| Compound | Space group | Functional | Result |
|---|---|---|---|
| Y8Cu7MgO20 | P1 | r²SCAN+U | average Y Bader charge 2.24 e; average Cu Bader charge 1.11 e; average Mg Bader charge 1.74 e; average O Bader charge -1.37 e |
| TeSe2 | P1 | r²SCAN+rVV10 | average Te Bader charge 0.23 e; average Se Bader charge -0.11 e |
| C3Ca2MgO9 | P31c, no. 159 | r2SCAN | average Ca Bader charge 1.67 e; average Mg Bader charge 1.78 e; average C Bader charge 2.37 e; average O Bader charge -1.36 e |
| CsAuTl | P21/c | r2SCAN | average Cs Bader charge 0.72 e; average Au Bader charge -0.76 e; average Tl Bader charge 0.04 e |